First-principles data

Zr substituting for Ta (site 2 of 2) in TaNb3P4 in Cm (1 in 4) was studied in PBEsol, where its substitutional energy equals -0.29 eV.

A (010)-oriented surface of HNiOCl in R3m (8.1 Å thick) was studied in HISS, where its net spin moment equals 0.50 μB per atom.

Within rev-vdW-DF2, a (010)-oriented surface of ordered Sc0.75Ga0.25N in C2/m (7.8 Å thick) is found to have a calculated smallest direct gap of 0.743 eV.

In6PAs5 in Cm was studied in HSE06, where its calculated electronic band gap equals 0.53 eV.

Within PBEsol, Ir incorporated on the Si sublattice (IrSi) in YSi2 (yttrium disilicide) in P6/mmm (substituted fraction x = 1/24) (remark: doubtful) is found to have a substitutional energy of -2.47 eV.

Within r2SCAN+rVV10+SOC, the (10-10) surface of Zr2In in P63/mmc (8.7 Å film) is found to have a vacuum work function of 3.90 eV.

A neutral Se-site vacancy (VSe) (site 1 of 2) in Hf2NbSe2Te4 in P3m1 (36 atoms/cell) was studied in HSE06+D3(BJ), where its density of states within about 0.4 eV of the Fermi energy equals 0.356 states/eV per atom.

A (010)-oriented surface of NaNiO2 (sodium nickelate) in P2_1/c (13.5 Å thick) was studied in HSEsol, where its net spin moment equals 0.25 μB per atom.

K incorporated on the Cs sublattice (KCs) in CsCaInBr6 in P312 (substituted fraction x = 1/6) was studied in HSE06, where its lattice parameter a equals 7.314 Å, its unit-cell parameter c equals 7.980 Å, its doped-site bond distance d_avg, averaged over the 6 nearest neighbours equals 3.548 Å and its ΔV_atom/V_atom equals -1.664 %.

TaMoS3Se in P-3m1 was studied in r2SCAN+rVV10, where its density of states within about 0.4 eV of the Fermi energy equals 0.316 states/eV per atom.

Within HSE12s, a (11-20)-oriented surface of Mo2CoNiSi2 in R3m (7.7 Å thick) (remark: doubtful: it includes the strain energy of another functional's geometry) is found to have a γ_surf of 2.08 J m⁻².

Within optB86b-vdW, a sheet of IrSnSe4 in C2/m (1 layer) is found to have a vacuum work function of 5.84 eV.

Re substituting for Y in rock-salt YN in Fm-3m (1 in 16) was studied in r2SCAN, where its net spin magnetic moment per cell equals 2 μB.

Within PBE0, Ba3NiO4 in R-3c is found to have a calculated largest gap near E_F of 4.319 eV, a calculated energy of the lowest unoccupied state relative to the highest occupied state of 4.319 eV and a highest spin magnetic moment among all atomic sites of 1.510 μB.

Sb incorporated on the Sn sublattice (SbSn) in NiAs-type SnCu in P6_3/mmc (substituted fraction x = 1/16) was studied in HSE06, where its density of states within about 0.4 eV of the Fermi energy equals 0.274 states/eV per atom.

Within r2SCAN, Hf2CoSi2 in C2/m is found to have a lattice parameter a of 9.768 Å, a length of lattice vector b of 3.846 Å and a unit-cell parameter c of 9.314 Å.

A (110)-oriented surface of Rh3Cu7 in C2/m (14.1 Å thick) was studied in SG4, where its calculated electronic band gap equals 0.00 eV.

A (010)-oriented surface of ordered Mg0.5Zn0.5Se in Pmc2_1 (14.2 Å thick) was studied in r2SCAN, where its conduction band minimum below the vacuum level equals 3.46 eV.

Within r2SCAN-L, K2RbAg3O6 in P2/m is found to have a directionally averaged hole effective mass (harmonic mean) of 1.785 m_e and a mixing energy relative to RbAgO2 and KAgO2 in the Pmmm structure of 2.456 meV/atom.

Within PBEsol, a (11-20)-oriented surface of ScBN2 in P3m1 (4.6 Å thick) is found to have a calculated smallest direct gap of 1.394 eV.

Within PBEsol, Ti incorporated on the Hf sublattice (TiHf) in Hf2FeIr in Fm-3m (substituted fraction x = 1/16) is found to have a substitutional energy of 0.15 eV.

Within r2SCAN+D3(BJ)-ATM, Ta substituting for Mo in scheelite-type CaMoO4 in I41/a (1 in 8) is found to have a substitutional energy of -0.04 eV.

Within HSE06, a (110)-oriented surface of Mg2V2O7 (magnesium pyrovanadate) in C2/m (15.1 Å thick) is found to have an E_vac − E_VBM of 8.55 eV.

C substituting for S in zinc-blende CdS in F-43m (1 in 16) was studied in LDA (remark: doubtful: it includes the strain energy of another functional's geometry), where its substitutional energy equals 6.73 eV.